DFT results

formula	space group	system	theory	result
TiMo7	Cmmm	-	r2SCAN	electron-phonon coupling strength λ 0.239; average distance an electron travels between collisions at 300 K 18.18 nm
Tl2MgSiS4	I-42m	-	r2SCAN	electron effective mass m* 0.30 m_e
LuBrI2	P21/m	(010) in-plane biaxial strain of +0.75%	mTASK	calculated smallest direct gap 4.140 eV
CaLaNi2Si4	Amm2	(100) in-plane biaxial strain of +2%	r2SCAN	volume 18 Å^3/atom